With r²SCAN, we obtain for SrCrRuP2 [I-4m2, no. 119] an enthalpy of formation of -0.91 eV per atom.

Calculations on Ca2Rh5AlP2 [P4/mbm, no. 127] with r²SCAN yield an interband contribution to ε_2 at 3 eV of 9.1 and an interband contribution to ε_2 at 5 eV of 7.5.

Calculations on Au3In2 [P-3m1, no. 164] with r²SCAN yield an interband contribution to ε_2 at 0.5 eV of 64, an interband contribution to ε_2 at 0.75 eV of 51, an interband contribution to ε_2 at 1 eV of 31, an interband contribution to ε_2 at 1.25 eV of 37, an interband contribution to ε_2 at 1.5 eV of 33 and an interband contribution to ε_2 at 2 eV of 17.

Calculations on FeAgZn2 [P4/mmm, no. 123] with r²SCAN yield a real part of the dielectric function at 633 nm of -6.8 and an ε_2 at 633 nm of 23.